DFT results

We ran r²SCAN with semicore states on a Ga atom (bonded to 4 O at 1.82 to 1.93 Å) in reduced-density amorphous InGaZnO4 (ρ = 5.24 g cm⁻³) (defect-free, quenched sample 3) (remark: such values missed their lab check; a learned potential made the glass) and found that its C_Q(⁷¹Ga) is 26.4 MHz.

We ran HSE06 on r²SCAN geometries on a Ga atom (bonded to 4 O; 2.39 Å from the defect) at an O vacancy holding two H (charge +2; as one H on metal and a hydroxyl; the missing O was bonded to 2 Ga and 1 Zn; nearest metals Ga at 1.9 Å, Ga at 2.0 Å, Zn at 2.9 Å, Ga at 3.3 Å and Ga at 3.3 Å) in In-Ga-Zn oxide (amorphous, 1:3:2 metal atomic ratio) (remark: such values missed their lab check; a learned potential made the glass) and found that its C_Q(⁷¹Ga) is 15.7 MHz.

We ran r2SCAN meta-GGA on a Ga atom (bonded to 5 O at 1.87 to 1.99 Å) in amorphous Ga2O3 (defect-free, quenched sample 2) (remark: such values missed their lab check; a learned potential made the glass) and found that its C_Q(⁷¹Ga) is -7.6 MHz and its EFG asymmetry parameter η is 0.85.